DFT results

Formula, Case, Theory, Remark, Quadrupole coupling C_Q of ¹¹⁵In [MHz]
amorphous InGaZnO4 of low density (4.75 g/cm³), "In atom (bonded to 5 O at 2.05 to 2.22 Å), defect-free, quenched sample 4", HSE06 on r2SCAN geometries, "such values missed their lab check, which had only other elements; a learned potential made the glass; the sign means little, as η is near 1", 98